Computed values

Task: estimate the r²SCAN+rVV10//rev-vdW-DF2 result for CH3NC(CH3)NCH2O adsorbed on Cu(111) (remark: the same calculation in rev-vdW-DF2 missed its lab check).
Answer: formation energy relative to CH4(g), NH3(g), H2O(g) and H2(g) 4.76 eV

Task: estimate the LAK on r²SCAN geometries result for a Ga atom (neighbours O at 1.85, 1.87 and 1.93 Å; H at 1.57 Å; nearest metal Zn at 3.00 Å; 1.57 Å from the defect) at an O vacancy holding one H (charge -1; as H on metal; the missing O was bonded to 2 In, 1 Ga and 1 Zn; nearest metals In at 1.9 Å, Ga at 1.9 Å, Zn at 2.0 Å, In at 2.7 Å and Ga at 3.6 Å) in InGaZnO4 quenched into the amorphous state at 270 K ps⁻¹ (remark: such values missed their lab check; a learned potential made the glass; it may ionize in a larger cell; metals trap two of the electrons, and in HSE06 such forms are almost never as stable as charge +1).
Answer: ⁷¹Ga quadrupolar coupling constant C_Q 21.7 MHz and electric field gradient asymmetry parameter 0.85

Task: estimate the PBE0-D3(BJ)//ωB97X-D3(BJ) result for the unimolecular decomposition of TaI3(g) to TaI2(g) and I(g) (remark: not checked against measurements; a ground state's spin is unsure).
Answer: bond dissociation energy D_0 3.39 eV

Q: What does scalar-relativistic ωB97M-V give for the isolated neutral Cl–Ga diatomic system (lowest state found, classical two-body scattering using the repulsive portion of V(R), COM collision energy) (remark: not checked against measurements)?
A: The momentum-transport cross section for collisions at 100 eV is 3.36 Å², the momentum-transport cross section for collisions at 300 eV is 1.95 Å², the momentum-transport cross section for collisions at 1000 eV is 1.01 Å² and the momentum-transport cross section for collisions at 3000 eV is 0.482 Å².

Q: What does LAK on r²SCAN geometries give for an O atom (bonded to 3 Ga at 1.80 to 1.96 Å) in non-crystalline In–Ga–Zn oxide with [In]:[Ga]:[Zn] = 3:2:1 (defect-free, melt-quenched sample 2) (remark: such values missed their lab check; a learned potential made the glass)?
A: The ¹⁷O quadrupole coupling constant (C_Q) is 4.27 MHz.

Task: estimate the r2SCAN result for a Zn atom (bonded to 5 O; 2.65 Å from the defect) at an O vacancy holding one H (charge -1; as H on metal; the missing O was bonded to 1 Ga and 3 Zn; nearest metals Ga at 1.5 Å, Zn at 1.7 Å, Zn at 1.8 Å, Zn at 2.0 Å and Ga at 3.3 Å) in amorphous GaZnO_x (Ga/Zn = 1/1) (remark: not checked against measurements; a learned potential made the glass; metals trap two of the electrons, and in HSE06 such forms are almost never as stable as charge +1; without the cell's charged background, about 0.2 eV higher per unit of positive charge; with the core hole its sign may differ).
Answer: initial-state contribution to the Zn 1s binding energy shift from the average over Zn atoms in the defect-free film -0.43 eV and Zn 1s BE shift (initial state only, same atom, defective minus pristine) 0.18 eV

Task: estimate the PBEsol ΔSCF on r²SCAN geometries result for interstitial oxygen neighboring interstitial oxygen (O_i–O_i) in β-Si3N4 (charge 0, on the N site with 3 Si at 1.73 to 1.74 Å, atom: O with 2 Si at 1.58 to 1.83 Å, part of the defect) (remark: such values missed their lab check).
Answer: O 1s core-level binding energy shift relative to substitutional O on the N site in charge state +1 -3.16 eV

Task: estimate the ωB97M(2)//PBE0-D3(BJ) result for the gas-phase reaction Mo(OMe)4 → MoH(OMe)3 + HCHO (remark: not checked against measurements; the saddle lies below the separated products; a ground state's spin is unsure; the products need a change of spin).
Answer: enthalpy of activation at 298 K (one step) 78.6 kJ/mol

Q: What does r²SCAN on r²SCAN+rVV10 geometries give for an Al atom (bonded to O and 2 C) of gaseous isopropoxodimethylaluminium (AlMe2(OiPr)) (isolated molecule)?
A: The Q_Bader of Al (ground state) is 2.29 e and the Al Bader charge (core-hole state, incl. hole charge) is 2.41 e.

Q: What does HSE06 on r²SCAN geometries give for an In atom (bonded to 6 O at 2.07 to 2.35 Å) in amorphous InGaO_x (In/Ga = 3/1) (defect-free, melt-quenched sample 1) (remark: such values missed their lab check, which had only other elements; a learned potential made the glass)?
A: The ¹¹⁵In quadrupolar coupling constant C_Q is 243 MHz.

Task: estimate the RPBE + dilute-defect thermodynamics result for calcium on the aluminum site (Ca_Al) in Al-Ca compound Al2Ca [Fd-3m, #227] (remark: not checked against measurements).
Answer: E_f^eff (300 °C, stoichiometric) 1.69 eV, apparent defect formation energy at 300 °C, 0.2 at.% excess Al 2.88 eV and apparent defect formation energy at 300 °C, 0.2 at.% excess Ca 0.00 eV

Task: estimate the RPBE + defect scattering theory result for Cl substituting for Pd in an off-center position in palladium silicide (PdSi) [Pnma, #62] (remark: not checked against measurements).
Answer: average residual resistivity per at.% over crystal directions, dilute limit 32.6 μΩ cm per at.%

Task: estimate the r²SCAN+rVV10 result for AlMe2(OiPr) adsorbed on Ir(111), with a quarter layer of O in fcc hollows (2×2) (molecularly adsorbed at 0.98 per nm²) (remark: at best metastable, as a reacted form is lower in r2SCAN+rVV10).
Answer: energy cost of deforming the surface to its adsorbed geometry 0.27 eV, E_def(adsorbate) 0.93 eV, interaction term of the adsorption energy, with adsorbate and surface in their deformed geometries -3.61 eV and nonlocal dispersion contribution to the adsorption energy -0.76 eV

Task: estimate the ωB97M-V/SMD//B3LYP-D4 with no outer waters result for aqueous [MoO2(C4H3O5)(OH)]²⁻ (distorted octahedral, singlet, ligand bound by 1 alcohol O and 2 carboxyl O; ligand, in any protonation state: L-malate).
Answer: Wiberg bond order from Mo to the ligand's alcohol O 0.71, smallest Mo–O_carboxyl WBI 0.23, largest Wiberg index of the Mo–O bonds to carboxyl donor atoms 0.25, WBI_min(Mo–O_oxo) 1.63, largest Mo=O Wiberg bond index 1.65 and WBI of the Mo–O(hydroxide) bond 0.73

Q: What does r²SCAN+rVV10 give for the band of the antisymmetric deformation of GeH3 bonded to Si (2 modes per cell) at the reacting site after the step GeH4(g) → GeH3* + H* (at two neighbouring top atoms (bare Si and bare Si)) on otherwise hydrogen-covered silicon (111) face (A_cell = 1.2 nm²) (remark: not checked against measurements; this method's intensities are noisy on Si and Ge, and weak ones by twofold or more; the product may have lower forms)?
A: The IR intensity per cell with the field normal to the surface is 0.0 km/mol.

Q: What does r²SCAN + harmonic transition-state theory give for a regular O atom near the interface of amorphous HfO2 on amorphous In2O3 (3.2 Å into the amorphous HfO2 from interface 1, total charge +1, reaction: O-H → H on another O, sought towards the channel's middle) (remark: one path at one site in one model; only H's modes are counted; no tunnelling; not checked against measurements)?
A: The KIE (kH/kD) of the forward reaction at 125 °C is 3.7, the KIE (kH/kD) of the forward reaction at 400 °C is 2.4, the H/D KIE for the reverse step at 125 °C is 3.4 and the H/D KIE for the reverse step at 400 °C is 2.3.